compound & symmetry & theory & DMC correction to the cohesive energy [eV/atom] \\
\hline
rhombohedral BeK$_4$As$_2$ & R$\bar{3}$m, #166 & diffusion Monte Carlo on cohesion (with LDA's fixed nodes, against r²SCAN+rVV10) & -0.16 \\
orthorhombic Sr$_2$Si$_5$N$_8$ & Pmn2$_1$, #31 & diffusion Monte Carlo on cohesion (with LDA's fixed nodes, against r²SCAN) & -0.03 \\
triclinic CaB$_4$O$_6$F$_2$ & P$\bar{1}$, #2 & diffusion Monte Carlo on cohesion (with LDA's fixed nodes, against r²SCAN+rVV10) & -0.11 \\
Mg4TeSe3 & R3m & diffusion Monte Carlo on cohesion (with LDA's fixed nodes, against r²SCAN+rVV10) & -0.10 \\